Simulation summary

When Rh growth on Rh(211) by thermal ALD with successive exposures to Rh(hexafluoroacetylacetonate)(CO)2, O3 and H2 (doses: 10 Pa for 2 s then 100 Pa for 10 s then 100 Pa for 10 s, with 5 s purges, hfac: hexafluoroacetylacetonate) is calculated with a mean-field microkinetic model on optB88-vdW//rev-vdW-DF2 (worse than guessing on published processes) (remark: this model missed its lab check; every site acts as a step edge in the model; the precursor already loosens a ligand as it lands; the model has no sink for the precursor's carbon, so any that stays limits growth; saturation is unsure, as dense layers rebuild the surface), the bottom of the ALD process temperature window, scan of 50–400 °C is 150 °C.

We ran a mean-field microkinetic model on rev-vdW-DF2 (worse than guessing on published processes) on thermal ALD of Ru on Ru(10-11) from RuCp2, then O3 (doses: 10 Pa for 2 s then 100 Pa for 10 s, with 5 s purges) (remark: this model missed its lab check; the model has no sink for the precursor's carbon, so any that stays limits growth; saturation is unsure, as dense layers rebuild the surface; rests on which adsorbates are assumed to crowd each other; the precursor may go on decomposing, so the real window may end far lower; the film may be impure; the window has gaps) and found that its bottom of the ALD process temperature window, scan of 50–400 °C is 200 °C.